BLYP gives MnReIr8 (space group P4/m) (spins parallel) a total magnetic moment per atom of 0.29 μB per atom.
SOGGA gives Ba3Sc2Cr2As2O5 (space group I4/mmm) a total magnetic moment per atom of 0.00 μB per atom.
r2SCAN predicts that Li3CuBr6 (space group R3) has a total magnetic moment per atom of 0.20 μB per atom.
PBEsol predicts that Hf₅Ir₄Co (space group No. 123) (remark: not the ground state) has a total magnetic moment per atom of 0.15 μB per atom.
PBEsol predicts that Ta₂Fe₃Ni₄ (space group No. 12) (at the lattice parameters of V₂Fe₃Ni₄) has a total magnetic moment per atom of 0.44 μB per atom.
HSE06 gives NiAg2CuO4 (space group P2/m) a total magnetic moment per atom of 0.37 μB per atom.
LDA predicts that FeRh₂Al (space group No. 123) (magnetic ordering: UUD) has a total magnetic moment per atom of 0.36 μB per atom.
r²SCAN+SOC predicts that FeTe (space group No. 194) has a total magnetic moment per atom of 1.40 μB per atom.
In experiments on unstrained PtNi3 (Cu3Au type (L1_2), ordered, Pm-3m), the saturation moment per atom is 0.38 μB (annealed, ordered; extrapolated to 0 K). r2SCAN gives Cu3Au-type PtNi₃ ((111) plane strained biaxially by +2%) a total magnetic moment per atom of 0.72 μB per atom.
HISS gives Fe₃As₂O₈ (space group No. 2) ((001) plane strained biaxially by +1%) a total magnetic moment per atom of 0.92 μB per atom.
r2SCAN predicts that Ti₃Ru (space group No. 225) (at 2.5 gigapascals) has a total magnetic moment per atom of 0.71 μB per atom.
PBEsol gives Ni2CoCuIn2 (space group P3m1) (+1.5% biaxial strain in the (0001) plane) a total magnetic moment per atom of 0.14 μB per atom.
LDA gives alpha-TiCl₃ a total magnetic moment per atom of 0.25 μB per atom.
v2-sregTM gives Co3Pt2Fe3 (space group R-3m) a total magnetic moment per atom of 1.88 μB per atom.
PBEsol gives cubic Laves phase PuRu₂ a total magnetic moment per atom of 1.36 μB per atom.
HLE17 gives KCdCrBr6 (space group P312) (+0.5% biaxial strain in the (0001) plane) a total magnetic moment per atom of 0.33 μB per atom.
LDA gives MnSbS₂Br (space group No. 12) ((001) plane strained biaxially by -2%) a total magnetic moment per atom of 1.00 μB per atom.
PBEsol+SOC predicts that Mn₂Ir₄GaAl (space group No. 123) has a total magnetic moment per atom of 1.00 μB per atom.
WC gives Fe₃CoSi₄ (space group No. 146) ((0001) plane strained biaxially by +2.4%) a total magnetic moment per atom of 0.26 μB per atom.
PBEsol gives Na₂FeRuS₆ (space group No. 148) a total magnetic moment per atom of 0.23 μB per atom.
r2SCAN predicts that CuGeF₆ (space group No. 147) (remark: doubtful) has a total magnetic moment per atom of 0.05 μB per atom.
Experiment gives Fe3Al0.5Si0.5 (alloy) a saturation moment per atom of 1.38 μB (10 K, spontaneous magnetisation, vibrating sample magnetometer). r²SCAN+rVV10 gives Fe₆AlSi (space group No. 166) a total magnetic moment per atom of 1.74 μB per atom.
r2SCAN gives Y₂Fe₂O₅ (space group No. 84) a total magnetic moment per atom of 0.89 μB per atom.
vdW-DF2 predicts that PuPt₂Si₂ (space group No. 129) ((001) plane strained biaxially by +0.5%) (remark: not the ground state) has a total magnetic moment per atom of 1.05 μB per atom.
HSE06 predicts that Pb₂MnNSb (space group No. 123) (at the lattice parameters of Pb₂CaNSb) has a total magnetic moment per atom of 1.02 μB per atom.
r2SCAN gives Hf₃Co₄Ga (space group No. 123) a total magnetic moment per atom of 0.38 μB per atom.
SCAN+rVV10 predicts that V₅Ru₄Co (space group No. 123) has a total magnetic moment per atom of 0.53 μB per atom.
PBEsol gives Gd2AgZn (space group P4/mmm) (+1% biaxial strain in the (001) plane) a total magnetic moment per atom of 3.65 μB per atom.
r²SCAN+rVV10 gives Mn₂Pd₃Ag₄Au₂ (space group No. 12) (ferromagnetic) a total magnetic moment per atom of 0.82 μB per atom.
HSE06 gives PtMn (space group P4/mmm) (+2.25% uniaxial strain along [100]) a total magnetic moment per atom of 0.00 μB per atom.
r2SCAN predicts that Zr₂Cr₂CN₃ (space group No. 44) (ferromagnetic) has a total magnetic moment per atom of 0.32 μB per atom.
HSE06 gives BaRhSO6 (space group P312) (+1.5% shear strain between [0001] and [11-20]) a total magnetic moment per atom of 0.11 μB per atom.